Compound & Symmetry & System & Functional & Calculated VBM–CBM gap [eV] \\
\hline
monoclinic BiSbP2Te6 & Cm & (100)-plane biaxial strain: -1.5% & DFT-LDA & 0.17 \\